{"formula": "SiO₂-on-Si₃N₄ structure", "case": "N vacancy (charge +1; 6.2 Å into the amorphous Si3N4 from the interface; nearest its centre are Si at 1.6 Å, Si at 1.7 Å and N at 2.4 Å) in a stack", "xc": "PBEsol on HSE06 geometries", "remark": "atoms' shifts narrowly missed their lab check; one small model of the interface", "initial-state Si 2p binding-energy shift caused by the defect (one atom 1.6 Å from the defect's centre) [eV]": 0.77, "initial-state Si 2p binding-energy shift caused by the defect (one atom 1.7 Å from the defect's centre) [eV]": 0.35, "initial-state N 1s binding-energy shift caused by the defect (one atom 2.4 Å from the defect's centre, the lower in value of 2 sorts there) [eV]": 0.62, "initial-state N 1s binding-energy shift caused by the defect (one atom 2.4 Å from the defect's centre, the higher in value of 2 sorts there) [eV]": 1.26, "initial-state Si 2p binding-energy shift caused by the defect (one atom 2.7 Å from the defect's centre) [eV]": 0.80, "initial-state N 1s binding-energy shift caused by the defect (one atom 2.7 Å from the defect's centre) [eV]": 0.72}
{"formula": "Si(001)–SiO₂ interface", "case": "Si dangling bond (backed by three Si, a model of the Pb1 centre) with added S (charge -1; at the interface; nearest its centre are S at 1.0 Å, Si at 1.0 Å and Si at 2.5 Å) in a stack", "xc": "PBEsol on HSE06 geometries", "remark": "atoms' shifts narrowly missed their lab check; one small model of the interface", "initial-state Si 2p binding-energy shift caused by the defect (one atom 1.0 Å from the defect's centre) [eV]": -0.48, "initial-state Si 2p binding-energy shift caused by the defect (one atom 2.5 Å from the defect's centre) [eV]": -0.61, "initial-state Si 2p binding-energy shift caused by the defect (one atom 3.0 Å from the defect's centre) [eV]": -0.46, "initial-state Si 2p binding-energy shift caused by the defect (one atom 3.1 Å from the defect's centre) [eV]": -0.47, "initial-state Si 2p binding-energy shift caused by the defect (one atom 3.4 Å from the defect's centre) [eV]": -0.39, "initial-state O 1s binding-energy shift caused by the defect (one atom 3.4 Å from the defect's centre) [eV]": -0.47}
{"formula": "Si(001)–Si₄O₅N₂ interface", "case": "Si dangling bond (backed by two N and one O) with added O (charge -1; 2.7 Å into the amorphous Si4O5N2 from the interface; nearest its centre are O at 0.8 Å, Si at 0.8 Å and N at 2.1 Å) in a stack", "xc": "PBEsol on HSE06 geometries", "remark": "atoms' shifts narrowly missed their lab check; one small model of the interface", "initial-state Si 2p binding-energy shift caused by the defect (one atom 0.8 Å from the defect's centre) [eV]": -0.51, "initial-state N 1s binding-energy shift caused by the defect (one atom 2.1 Å from the defect's centre, the lower in value of 2 sorts there) [eV]": -0.66, "initial-state N 1s binding-energy shift caused by the defect (one atom 2.1 Å from the defect's centre, the higher in value of 2 sorts there) [eV]": -0.42, "initial-state O 1s binding-energy shift caused by the defect (one atom 2.1 Å from the defect's centre) [eV]": -0.26, "initial-state Si 2p binding-energy shift caused by the defect (one atom 2.3 Å from the defect's centre) [eV]": -0.73, "initial-state O 1s binding-energy shift caused by the defect (one atom 2.6 Å from the defect's centre) [eV]": -1.08}